| Compound | Symmetry | Method | V/N [Å³ per atom] |
|---|---|---|---|
| HfMo3 | #123 | PBEsol | 16.3 |